{"compound": "Sr12Al14O33", "space_group": "I-4, #82", "system": "Co_Al", "method": "the study of a defect in HSE06 (in r²SCAN's lattice)", "defect's donor level by HSE06, below the conduction-band bottom [eV]": 2.76, "defect's acceptor level by HSE06, above the valence-band top [eV]": 1.36, "defect's deepest level by HSE06, from the nearer band edge [eV]": 1.36}
{"compound": "CdSiN2", "space_group": "Pna2_1, #33", "system": "Ge_Cd", "method": "the study of a defect in HSE06 (with r²SCAN's lattice and size correction)", "defect's donor level by HSE06, below the conduction-band bottom [eV]": 0.89, "defect's deepest level by HSE06, from the nearer band edge [eV]": 0.89}
{"compound": "Lu3Ga5O12 garnet", "system": "Br_O", "method": "the study of a defect in HSE06 (with r²SCAN's lattice and size correction)", "defect's donor level by HSE06, below the conduction-band bottom [eV]": 0.38, "defect's acceptor level by HSE06, above the valence-band top [eV]": 4.87, "defect's deepest level by HSE06, from the nearer band edge [eV]": 0.38}
{"compound": "GeSeS", "space_group": "P2_1/c, #14", "system": "P_Ge", "method": "the study of a defect in HSE06 (with r²SCAN+rVV10's lattice and size correction)", "defect's donor level by HSE06, below the conduction-band bottom [eV]": 0.77, "defect's acceptor level by HSE06, above the valence-band top [eV]": 2.07, "defect's deepest level by HSE06, from the nearer band edge [eV]": 0.77}
{"compound": "Cd2OTe", "space_group": "I-42d, #122", "system": "H_i", "method": "a hydrogen-like model (on r²SCAN's band mass)", "remark": "a hydrogen-like estimate", "defect's donor level by HSE06, below the conduction-band bottom [eV]": 0.01, "defect's deepest level by HSE06, from the nearer band edge [eV]": 0.01}
{"compound": "CdSb2", "space_group": "I4122", "system": "interstitial F", "method": "a hydrogen-like model (on r²SCAN+rVV10's band mass)", "remark": "a hydrogen-like estimate", "defect's donor level by HSE06, below the conduction-band bottom [eV]": 0.00, "defect's deepest level by HSE06, from the nearer band edge [eV]": 0.00}
{"compound": "CdBeSe2", "space_group": "Pna2_1, #33", "system": "Ti_Be", "method": "the study of a defect in HSE06 (with r²SCAN's lattice and size correction)", "defect's donor level by HSE06, below the conduction-band bottom [eV]": 1.13, "defect's deepest level by HSE06, from the nearer band edge [eV]": 1.13}
{"compound": "Mg6Se5S", "space_group": "C2/m, #12", "system": "Cr_Mg", "method": "the study of a defect in HSE06 (with r²SCAN's lattice and size correction)", "defect's donor level by HSE06, below the conduction-band bottom [eV]": 1.44, "defect's acceptor level by HSE06, above the valence-band top [eV]": 2.53, "defect's deepest level by HSE06, from the nearer band edge [eV]": 1.33}
{"compound": "Mg2CdZnSe4", "space_group": "I-42m, #121", "system": "Ti_Cd", "method": "the study of a defect in HSE06 (with r²SCAN+rVV10's lattice and size correction)", "defect's donor level by HSE06, below the conduction-band bottom [eV]": 1.02, "defect's deepest level by HSE06, from the nearer band edge [eV]": 1.02}
{"compound": "alpha-SrGe(PO4)2", "system": "vanadium substitutional on strontium", "method": "the study of a defect in HSE06 (with r²SCAN's lattice and size correction)", "defect's donor level by HSE06, below the conduction-band bottom [eV]": 3.95, "defect's acceptor level by HSE06, above the valence-band top [eV]": 5.03, "defect's deepest level by HSE06, from the nearer band edge [eV]": 2.61}
{"compound": "Ca3MoO6", "space_group": "R-3, #148", "system": "Sr_Ca", "method": "the study of a defect in HSE06 (with r²SCAN's lattice and size correction)", "defect's donor level by HSE06, below the conduction-band bottom [eV]": 3.27, "defect's deepest level by HSE06, from the nearer band edge [eV]": 0.84}
{"compound": "Cd7ZnTe8", "space_group": "F-43m", "system": "interstitial P", "method": "the study of a defect in HSE06 (with r²SCAN+rVV10's lattice and size correction)", "defect's donor level by HSE06, below the conduction-band bottom [eV]": 0.71, "defect's acceptor level by HSE06, above the valence-band top [eV]": 1.06, "defect's deepest level by HSE06, from the nearer band edge [eV]": 0.71}